Computed values

We ran r2SCAN+rVV10//rev-vdW-DF2 on Si2H6* dissociation to SiH3SiH2* + H* on Si/Mo(110) with 10.7 Si atoms/nm² (periodic surface cell of 1.12 square nanometres) (remark: not checked against measurements) and found that its ΔE_rxn (species adsorbed separately) is -1.37 eV. When the reaction [S]* + HfCl4 → Cl* + [S]HfCl3* at a full inhibitor layer of benzenethiol (bound by PhSH → C6H5* + S* + ½ H2; 1.9 per nm²) on bare Ru(0001) surface (1.57 nm² periodic slab model) is calculated with optB88-vdW//r2SCAN+rVV10 (remark: not checked against measurements), the reaction energy to the adsorbed products, relative to the separated reactants is -0.42 eV.